{"compound": "PbSrTi2O6", "space_group": "P4/mmm, No. 123", "system": "external pressure of 20 GPa", "method": "r2SCAN", "orientationally averaged effective hole mass (harmonic average) [m₀]": 0.473}
{"compound": "Ta3VO10", "space_group": "Pm, No. 6", "method": "PET-OMAD-S+D3(BJ) (machine-learned potential)", "lowest optical phonon frequency at Γ (imaginary shown as negative) [cm^-1]": -560.1}
{"compound": "anatase (TiO2)", "method": "revPBE", "calculated electronic band gap [eV]": 2.19, "observed": "band gap 3.2 eV (anatase, bulk value)"}
{"compound": "Pd2PtNiGe2", "space_group": "P-6m2", "method": "PET-OMat-S (machine-learned potential)", "lowest optical phonon frequency at Γ (imaginary shown as negative) [cm^-1]": -93.12}
{"compound": "RhAl2Ni", "space_group": "P3m1, No. 156", "method": "PBE", "in-plane ρ0 × λ (⊥ c) [10⁻¹⁶ Ω m²]": 7.785, "ρλ product along [001] [10⁻¹⁶ Ω m²]": 19.05}
{"compound": "wurtzite GaN", "method": "PBE", "calculated electronic band gap [eV]": 1.94, "observed": "band gap 3.45 eV (298 K, direct)"}
{"compound": "GeO", "system": "ultrathin sheet", "method": "PBE", "lowest optical phonon frequency at Γ (imaginary shown as negative) [cm^-1]": 109.3}
{"compound": "Li3Al2Bi2", "space_group": "C2/m, No. 12", "system": "(010) biaxial strain, ε = -1%", "method": "SevenNet-l3i5 (machine-learned potential)", "volume per atom [Å³/atom]": 24.6}
{"compound": "MnFePt", "space_group": "P3m1", "method": "PBE", "remark": "not the ground state", "total magnetic moment per atom [μ_B/atom]": 2.25}
{"compound": "zincite (ZnO)", "method": "revPBE+D3(BJ)", "bulk elastic modulus [GPa]": 132, "observed": "bulk modulus 142.6 GPa (zincite, single crystal, 298 K, adiabatic, constant electric field)"}
{"compound": "Re3Ir", "space_group": "I4/mmm, No. 139", "system": "(001) biaxial strain, ε = +2%", "method": "PBE", "volume per atom [Å³/atom]": 15.1}
{"compound": "ordered Mg0.25Hg0.25Zn0.5S", "space_group": "P3m1, No. 156", "system": "(0001) biaxial strain, ε = +2.4%", "method": "PBE", "volume per atom [Å³/atom]": 23.2}
{"compound": "KLaSn2O6", "space_group": "P4/mmm, No. 123", "system": "(110) biaxial strain, ε = +1.5%", "method": "PET-OMat-S+D3(BJ) (machine-learned potential)", "strain energy [meV atom⁻¹]": 5.386, "mean in-plane normal stress in the tension-positive convention [GPa]": 4.125}
{"compound": "CrFeO3", "space_group": "R-3, No. 148", "system": "-1.2% axial strain in the [0001] direction", "method": "PBE", "total magnetic moment per atom [μ_B/atom]": 0.40}
{"compound": "spinel MgRh2O4", "space_group": "Fd-3m", "method": "HSE06@PBE", "remark": "doubtful: the step to a band edge, which was taken from another method's bands, may not hold here", "calculated electronic band gap [eV]": 2.99}
{"compound": "NbPt2Se6", "space_group": "C2/m", "method": "PBE+D3(BJ)", "heat of formation [eV per atom]": -0.40}